Relaxed structures from a DFT study of interstitial H near the interface of Al2O3 on In0.5Ga0.5As(110)

They can include metastable forms and reference structures, such as a clean host or a free molecule. Learned potentials proposed many of the starting structures, and made any amorphous part.

A periodic cell (Al120As108Ga60H9In48O180, charge -1), relaxed in HSE06:
525
Lattice="11.849 12.4576 0 -11.849 12.4576 0 0.4713 -0.3127 30.4117" pbc="T T T"
As -4.202 7.973 0.104
As 1.652 4.013 0.235
As 1.662 8.116 0.229
As 7.362 8.199 0.202
As 1.64 16.503 0.181
As 1.66 20.598 0.205
As -10.185 12.331 0.342
As 1.631 12.316 0.321
As -4.033 16.547 0.445
Ga 3.11 6.057 0.535
Ga 3.111 18.542 0.504
Ga -2.791 9.917 0.634
Ga 9.12 14.228 0.649
Ga -2.765 14.314 0.624
As 7.721 16.337 0.563
Ga 8.947 9.981 0.72
Ga -2.95 18.861 0.685
Ga -2.874 6.004 0.795
As -4.035 12.168 0.825
Ga -9.081 10.2 0.868
Ga 2.733 10.192 0.887
As 7.745 12.184 0.851
Ga 2.718 14.442 0.891
Ga -9.089 14.449 0.951
H -3.21 12.179 2.095
H 8.54 12.2 2.145
In -5.654 8.05 2.347
In 0.27 3.991 2.449
In 0.276 8.085 2.449
In 0.225 16.493 2.385
In 0.293 20.589 2.438
In 6.073 8.114 2.491
In 0.179 12.259 2.506
In -5.717 16.521 2.518
In 0.197 24.703 2.516
As 4.463 6.063 2.622
As -7.343 10.1 2.598
As -1.367 10.131 2.626
As -1.356 14.392 2.63
In 6.054 16.446 2.586
As 4.483 18.527 2.581
As -1.394 18.574 2.57
As -1.387 22.601 2.644
As -1.339 1.906 2.657
As -1.36 6.033 2.705
As 4.418 10.149 2.666
In -5.952 12.271 2.675
In 5.846 12.288 2.723
As -7.339 14.447 2.658
As 4.407 14.426 2.669
As 1.739 3.981 4.646
As -4.201 8.116 4.569
As 1.74 8.096 4.638
As 7.639 8.138 4.609
Ga -2.836 10.186 4.638
As -10.076 12.266 4.633
As -4.167 16.454 4.631
As 1.705 16.476 4.594
Ga -2.804 18.543 4.642
As 1.76 20.572 4.619
Ga 3.142 6.037 4.691
Ga -2.803 6.059 4.708
Ga -8.716 10.174 4.687
Ga 3.064 10.187 4.738
Ga 9.008 10.206 4.66
As -4.221 12.281 4.669
As 1.708 12.276 4.657
As 7.603 12.288 4.693
Ga -8.737 14.378 4.726
Ga -2.83 14.362 4.654
Ga 3.038 14.383 4.733
Ga 9.014 14.354 4.667
As 7.664 16.437 4.66
Ga 3.153 18.512 4.654
As -1.464 1.889 6.741
In 0.125 3.971 6.705
In -5.777 8.12 6.674
In 0.115 8.126 6.682
In 6.06 8.13 6.708
As -1.479 10.207 6.709
In 0.111 12.283 6.72
As -1.472 14.365 6.734
In -5.77 16.439 6.717
In 0.118 16.449 6.678
In 6.067 16.429 6.74
As -1.467 18.528 6.726
As 4.474 18.504 6.735
In 0.127 20.6 6.663
As -1.465 22.682 6.713
In 0.153 24.743 6.696
As -1.466 6.047 6.779
As 4.477 6.049 6.758
As -7.361 10.204 6.752
As 4.464 10.209 6.772
In -5.777 12.289 6.775
In 6.041 12.298 6.794
As -7.372 14.365 6.787
As 4.44 14.373 6.78
As 1.689 3.981 8.812
Ga -2.836 6.052 8.838
Ga 3.066 6.054 8.787
As -4.201 8.129 8.777
As 1.699 8.135 8.768
As 7.652 8.142 8.79
Ga -8.767 10.208 8.797
Ga -2.84 10.21 8.776
Ga 3.069 10.208 8.818
Ga 9.014 10.223 8.779
As -10.138 12.287 8.802
As 1.696 12.285 8.808
Ga -8.783 14.372 8.835
Ga -2.828 14.365 8.821
Ga 3.048 14.373 8.834
Ga 9.024 14.358 8.83
As -4.195 16.438 8.81
As 1.68 16.446 8.79
As 7.65 16.427 8.83
Ga -2.834 18.522 8.803
Ga 3.067 18.513 8.769
As 1.704 20.597 8.754
As -4.199 12.293 8.852
As 7.641 12.296 8.857
As 4.461 6.057 10.819
In -5.806 8.128 10.849
In 0.109 8.147 10.844
As -1.5 10.222 10.845
As 4.459 18.511 10.807
In 0.113 20.61 10.833
As -1.496 22.686 10.848
As -1.491 1.904 10.932
In 0.113 3.973 10.914
As -1.48 6.056 10.913
In 6.042 8.134 10.86
As -7.383 10.213 10.851
As 4.462 10.216 10.864
In -5.828 12.314 10.91
In 0.115 12.291 10.896
In 6.017 12.317 10.919
As -7.428 14.372 10.911
As -1.493 14.364 10.92
As 4.411 14.371 10.909
In -5.816 16.426 10.871
In 0.108 16.436 10.895
In 6.03 16.42 10.889
As -1.481 18.521 10.886
In 0.124 24.751 10.89
Ga -2.965 10.258 12.845
Ga 8.888 10.263 12.85
Ga -2.912 6.034 12.944
Ga 3.106 6.067 12.866
As 1.742 8.147 12.885
Ga -8.702 10.212 12.94
Ga -2.913 18.496 12.922
Ga 3.105 18.523 12.855
As 1.741 20.605 12.878
As 1.745 3.995 12.97
As -4.26 8.125 12.957
As 7.591 8.131 12.963
Ga 3.144 10.213 12.951
As -10.097 12.269 12.956
As -4.318 12.327 13.037
As 1.748 12.269 12.959
As 7.531 12.329 13.042
Ga -8.751 14.365 13.02
Ga -2.892 14.36 12.993
Ga 3.093 14.366 13.018
Ga 8.962 14.359 13.011
As -4.281 16.435 12.988
As 7.567 16.432 13.008
As 1.741 16.454 12.953
In -0.034 8.15 14.796
As -1.586 10.212 14.829
In -0.04 20.612 14.788
As -1.588 22.676 14.839
In 0.025 12.246 14.918
In 11.882 12.245 14.92
As -1.382 1.938 15.01
As -1.513 6.019 14.972
As 4.368 6.083 14.976
As -7.342 10.246 15.034
As 4.509 10.249 15.042
As -1.387 14.399 14.985
In 0.165 16.474 15.034
As -1.518 18.481 14.952
As 4.363 18.536 14.97
In 0.171 4.014 15.056
In -5.842 8.113 15.062
In 6.011 8.118 15.071
As -7.399 14.384 15.146
As 4.45 14.387 15.144
In -5.855 16.47 15.112
In 6 16.471 15.137
In -5.67 12.353 15.344
In 6.179 12.356 15.347
Ga 2.553 18.806 16.644
Ga 2.561 6.343 16.656
Ga -9.087 9.952 16.747
Ga 2.762 9.951 16.752
Ga -2.904 10.243 16.906
Ga 8.937 10.248 16.915
As 1.694 12.241 16.946
Ga -2.862 6.003 17.047
As -10.152 12.24 16.954
Ga -9.023 14.438 17.019
Ga 2.823 14.435 17.011
As -3.962 16.267 16.973
As 7.907 16.256 16.993
Ga -2.877 18.469 17.022
As 1.079 8.209 17.061
As 1.072 20.671 17.055
As -4.269 8.058 17.184
As 7.575 8.067 17.197
As 1.476 4.173 17.332
Ga -2.283 14.214 17.293
Ga 9.595 14.19 17.332
As 1.468 16.63 17.308
As -4.035 12.4 17.418
As 7.806 12.402 17.424
H -8.371 9.527 18.204
H 3.466 9.527 18.219
O 3.545 19.162 18.237
O 3.545 6.696 18.253
O -1.489 10.024 18.27
H -4.759 16.346 18.257
H 7.128 16.336 18.291
O -1.505 22.49 18.29
O -1.113 15.321 18.44
O -1.095 2.868 18.474
O -1.921 18.043 18.831
O -1.907 5.587 18.864
O -8.451 13.971 18.907
O 3.403 13.971 18.898
O -1.353 12.983 18.975
O 10.496 12.99 18.977
Al -0.551 4.474 19.11
O -6.897 16.62 19.126
O 4.966 16.628 19.094
Al -0.561 16.929 19.061
Al -0.843 11.386 19.179
Al 10.997 11.39 19.199
Al -9.74 12.645 19.302
Al 2.112 12.644 19.293
Al 3.793 5.42 19.413
Al 3.839 8.041 19.373
Al 3.808 17.882 19.385
Al 3.846 20.508 19.357
Al -4.794 8.524 19.618
Al 7.05 8.517 19.649
O -6.598 9.146 19.57
O 5.253 9.132 19.568
Al -2.095 9.176 19.723
O 8.061 9.945 19.71
O -3.784 9.951 19.66
O 0.805 11.243 19.742
Al -2.109 21.633 19.738
O 0.798 23.699 19.755
O -3.07 7.74 19.87
Al -0.696 14.332 19.924
O -3.081 20.19 19.876
Al -0.693 1.871 19.955
Al -7.859 15.25 19.98
Al 4.012 15.253 19.958
O -5.573 11.666 20.062
O 6.287 11.662 20.072
O 2.774 4.209 20.241
O -8.617 11.314 20.2
O 3.237 11.314 20.187
O 1.101 13.89 20.235
O 2.779 16.662 20.19
Al -2.877 18.552 20.237
O 1.1 1.422 20.251
Al -2.854 6.111 20.271
O 2.27 8.416 20.303
Al 6.229 16.581 20.345
O 2.27 20.884 20.285
O 0.675 5.776 20.433
O 4.521 6.695 20.426
Al -6.953 10.684 20.37
Al 4.903 10.679 20.35
O -5.934 14.861 20.436
O 5.936 14.862 20.385
Al -5.645 16.583 20.389
O 0.679 18.24 20.374
O 4.538 19.154 20.402
O -4.511 5.479 20.51
Al 1.908 10.15 20.505
O -4.524 17.925 20.51
Al 1.906 22.612 20.52
O -0.936 3.667 20.749
O -0.559 8.617 20.671
O -1.767 10.812 20.731
Al -3.752 11.291 20.723
Al 6.327 13.239 20.737
O -0.924 16.131 20.708
O -0.574 21.072 20.668
O 10.084 10.825 20.759
Al 8.099 11.28 20.784
Al -5.544 13.231 20.758
Al 0.785 7.466 20.926
Al 0.782 19.928 20.859
O -3.808 13.081 21.082
O 8.052 13.08 21.1
O -5.121 8.033 21.392
O 6.714 8.028 21.426
Al 1.641 17.17 21.442
Al 1.641 4.709 21.506
Al -5.956 6.445 21.538
Al 5.856 6.453 21.582
O -1.198 13.734 21.64
O 3.545 14.715 21.646
O 10.665 13.698 21.657
Al 1.856 14.348 21.75
O -8.321 14.678 21.651
Al 1.842 1.856 21.779
O 5.381 17.09 21.829
O -2.034 18.462 21.845
O -2.04 6.017 21.894
O -6.48 17.105 21.87
Al -0.657 10.015 21.956
O 5.229 12.979 22.037
Al -0.658 22.479 21.97
O 1.212 10.04 22.124
O -6.857 10.257 22.122
O 4.997 10.267 22.1
O -6.631 12.938 22.058
O 1.201 22.483 22.137
Al 9.02 13.95 22.233
Al -2.846 13.965 22.205
Al -1.646 16.738 22.21
Al -1.64 4.29 22.256
O -4.089 10.585 22.362
O 7.769 10.577 22.417
O 1.126 3.268 22.494
Al -5.365 9.335 22.544
O 1.125 15.755 22.468
Al 6.472 9.342 22.578
O -3.116 15.691 22.592
O 8.762 15.673 22.645
O 0.547 7.159 22.744
O 2.599 17.991 22.669
O 0.557 19.609 22.679
O 2.557 5.528 22.761
O -10.439 13.026 22.94
O 1.412 13.059 22.91
Al 11.459 12.944 23.043
Al -0.385 12.97 23.003
Al -7.049 14.502 22.97
Al 4.839 14.532 22.969
Al -1.23 19.684 22.975
Al -1.226 7.219 23.064
O 5.178 19.138 23.128
O 5.117 6.692 23.159
O -1.405 8.961 23.2
O -0.845 11.344 23.22
Al -7.097 11.682 23.239
Al 4.766 11.709 23.186
O -1.424 21.41 23.174
Al 4.259 5.126 23.334
O 11.058 11.304 23.297
Al 4.288 17.585 23.27
O -0.701 4.481 23.713
Al 1.992 9.783 23.688
O -2.919 13.006 23.687
O 8.974 12.969 23.696
O -0.72 16.929 23.683
Al 1.953 22.2 23.707
O 2.882 20.722 23.802
O 2.835 8.268 23.871
Al -3.893 11.496 23.908
O -5.413 14.504 23.856
O 6.462 14.507 23.876
Al 1.948 19.166 23.88
Al 1.894 6.698 24.021
Al 7.954 11.497 23.992
O -7.582 15.952 24.005
O 4.3 15.985 24.002
O -8.651 10.97 24.115
O 3.247 11.017 24.074
O 6.242 11.773 24.136
O -7.767 13.263 24.138
O 4.091 13.311 24.13
Al -4.271 15.838 24.1
O -5.685 8.792 24.165
O 6.109 8.799 24.19
O -5.591 11.774 24.17
Al 0.462 15.55 24.247
Al 7.632 15.807 24.161
O -0.664 1.643 24.33
Al 0.466 3.068 24.256
O -0.665 14.108 24.316
Al 4.468 7.723 24.413
Al 2.346 13.151 24.421
Al 4.523 20.192 24.366
Al -9.511 13.092 24.469
Al -1.128 10.18 24.566
O -1.753 19.232 24.592
Al -1.14 22.564 24.598
O -1.732 6.757 24.677
O -4.966 17.268 24.662
O 6.995 17.26 24.734
O 0.71 9.954 24.831
O 2.067 2.306 24.932
O 3.533 6.107 24.929
O 8.871 10.348 24.949
O -2.977 10.4 24.905
O 2.067 14.82 24.894
O 3.572 18.571 24.856
O 0.69 22.205 24.906
Al -5.846 13.213 25.244
Al -2.333 13.837 25.198
Al 9.542 13.774 25.239
Al -0.631 17.874 25.226
Al -0.623 5.368 25.314
Al 5.983 13.171 25.274
O -3.037 15.465 25.33
O 8.872 15.417 25.407
O 0.89 18.933 25.359
O 0.831 6.471 25.511
Al -8.145 15.327 25.546
Al 3.715 15.343 25.529
O 0.227 3.85 25.819
O 0.23 16.382 25.811
Al 6.511 8.542 25.903
Al -5.288 8.577 25.886
Al 3.416 11.215 25.899
O 7.721 12.93 25.871
O -4.14 13.019 25.931
Al -8.537 11.091 25.953
O -9.811 12.313 26.01
O 2.099 12.406 25.984
O -4.322 7.095 26.12
O 4.783 8.226 26.118
O -7.033 8.26 26.079
O -4.361 19.51 26.067
Al -2.613 19.529 26.128
Al -2.568 7.036 26.215
O -1.061 10.547 26.329
O -6.93 11.518 26.278
O 5.01 11.664 26.275
O -6.846 14.317 26.314
O 5.02 14.367 26.311
Al -5.075 17.825 26.294
Al 6.819 17.882 26.33
O -1.087 22.797 26.383
Al 0.753 10.252 26.638
Al 3.746 18.163 26.582
O 3.001 4.017 26.713
Al 3.667 5.712 26.681
O 2.615 9.93 26.715
Al -2.864 10.23 26.71
O 2.99 16.534 26.683
O -1.661 18.163 26.726
O -1.806 5.492 26.766
Al 8.962 10.128 26.77
O 10.126 13.537 26.848
O -1.745 13.971 26.84
O 2.518 22.23 26.805
Al 0.647 22.449 26.763
O -4.704 9.906 26.883
O 7.119 9.862 26.884
O 5.321 18.038 27.047
Al -2.879 3.398 27.142
O 5.287 5.529 27.054
O -2.332 8.515 27.142
Al -2.89 15.586 27.137
Al 1.168 19.344 27.11
Al 1.327 3.628 27.176
Al 1.323 16.222 27.185
O -2.424 20.855 27.263
Al 1.003 6.929 27.436
O 0.532 8.695 27.419
O 2.88 19.504 27.39
O 2.808 7.087 27.48
Al 3.678 8.69 27.464
O -4.171 16.821 27.479
Al 3.741 21.089 27.476
Al 8.043 12.895 27.624
O 7.644 16.933 27.6
O 0.29 20.784 27.574
Al -6.098 10.792 27.655
Al 5.798 10.842 27.662
Al -3.963 12.871 27.693
O 0.914 1.957 27.777
Al -10.105 12.801 27.785
Al 1.802 12.935 27.75
O 0.956 14.557 27.781
O -2.792 11.569 27.941
O 0.518 11.689 27.887
O 0.744 17.792 27.916
O 0.845 5.124 27.96
O 9.021 11.441 28.003
Al 5.001 13.732 28.048
O 0.507 23.928 27.958
Al -0.819 1.805 28.143
Al -6.921 13.714 28.059
O 8.094 14.576 28.112
O -1.417 3.459 28.189
O 6.366 12.442 28.245
O -8.476 13.026 28.235
O 3.417 13.101 28.244
Al -0.754 14.415 28.203
O -3.81 14.506 28.247
Al -0.976 8.585 28.319
O -5.587 12.392 28.268
O -1.469 16.043 28.29
Al -0.994 17.73 28.311
Al -0.889 5.201 28.419
O -7.09 9.619 28.445
O 4.733 9.699 28.402
O -0.586 6.935 28.559
Al -1.206 20.738 28.594
Al 10.698 11.482 28.728
Al -1.117 11.621 28.691
Al -4.914 15.81 28.852
Al 6.975 15.779 28.878
O -6.43 15.06 29.002
O 5.446 15.069 29.018
O -1.344 19.097 29.331
O -1.209 9.967 29.398
O 10.667 13.16 29.479
O -1.154 13.274 29.465
O -1.28 22.28 29.477
H 4.66 5.743 29.801
H 4.643 18.232 29.755
H -1.283 5.153 30.055
